Simulation summary

B3LYP-D4/C-PCM gives the first intermediate in the aqueous cleavage of the Zr-O bond of Zr(OH)F2-OZr(OH)3 (a cluster model of ZrO2) by F⁻ (3 further explicit waters, etchant at 1 mol/L, a path on which the metal first binds the new group; at this point: with the bond whole and a new group other than water on the metal) a zirconium–oxygen separation along the bond to the leaving group of 2.005 Å.